Computed values

According to AM05, a neutral I-on-Pb antisite (8-fold site) in Pb4F7I (space group Cmcm) (24-atom cell) (remark: doubtful: the cell's symmetry or starting geometry may have kept it from a lower structure) has a total magnetization of the cell of 3 Bohr magnetons and a maximum site-projected spin moment of 1.896 Bohr magnetons.
According to MS0, a sheet of ZrS₂ has an ionization potential (IP) of 6.82 eV.
At the r²SCAN level, Ca₄Mg₃ (space group R-3, #148) shows a D(E) averaged from about 0.4 eV below to about 0.4 eV above EF of 0.829 states/eV per atom.
According to PBEsol, the (110) surface of ScZr4Cu (space group P4/mmm) (8.9 Å film) has a D(E) averaged from about 0.2 eV below to about 0.2 eV above EF of 1.445 states/eV per atom.
At the LDA level, the (001) surface of AlNbO₄ (space group P2/c, #13) (thickness t = 7.3 Å) shows an ionization potential (IP) of 6.91 eV.
At the MS-B86bl level, zirconium on the uranium site (Zr_U) in UAgCu₄ (space group F-43m, #216) (sublattice concentration 1/4) (remark: not the ground state) shows a D(E) averaged from about 0.4 eV below to about 0.4 eV above EF of 1.015 states/eV per atom, a near-EF spin polarization of 61.79 %, a total magnetization of the cell of 4.718 Bohr magnetons and a maximum site-projected spin moment of 1.667 Bohr magnetons.
At the PBEsol level, La2PAs (space group P4/mmm) shows a lowest ω_opt(Γ) (< 0 if imaginary) of 83.71 1/cm.
At the PET-MAD-S 1.6 (machine-learned potential) level, AcGaF₆ (space group R-3m, #166) shows a V/N of 12.7 Å3/atom.
According to HSE06, Ti2NiPtGe2 (space group P-4m2) has a V/N of 16.1 Å3/atom.
At the MACE-MPA-0 (machine-learned potential) level, the (001) surface of FePd₃Cu (space group Cmcm, #63) (thickness t = 3.9 Å) shows a γ_surf of 1.52 J/m2.
According to PBEsol, copper on the nickel site (Cu_Ni) in Fe₇Ni (space group P4/mmm, #123) (sublattice concentration 1/4) (remark: doubtful) has a cell parameter a of 4.888 Å, a cell parameter along the c axis of 3.455 Å, an average bond length at the dopant site (12 nearest neighbors) of 2.461 Å and a change in average atomic volume of 0.488 %.
According to r²SCAN+rVV10, the (110) surface of RuPt (space group P4/mmm, #123) (thickness t = 7.6 Å) has a work function of 5.50 eV.